Computed values

When the gas-phase reaction Hf(CH3O)(MeCp)2(CH3) + SiH3OSiOSiH3 → Hf(Si(CH3)(OSiH3)2)(CH3O)(MeCp)2 (second reactant: a molecular model of a twofold Si, which is a silylene; surface modeled: silica) is calculated with ωB97X-D3(BJ), the r(Hf–C) of the reacting bond in the first reactant is 2.27 Å, the Mayer bond index for the Hf-C bond that reacts in the first reactant is 1.07 and the Hirshfeld stockholder charge of the first reactant's hafnium atom is 0.56 e. We ran ωB97X-D3(BJ) on the bimolecular gas-phase exchange Hf(C2H5)Cl3 + Zn(C2H5)2 → Hf(C2H5)2Cl2 + Zn(C2H5)Cl and found that its interatomic distance R(Hf-C) of the newly created bond in the first product is 2.19 Å, its first-product Mayer bond order for the newly created Hf–C bond is 1.03, its Hf Hirshfeld charge (first product) is 0.69 e, its r(Zn–Cl) for the bond formed in the second product is 2.11 Å, its Mayer bond order of the new Zn-Cl bond in the second product is 1.02 and its Hirshfeld atomic charge of Zn in the second reaction product is 0.50 e.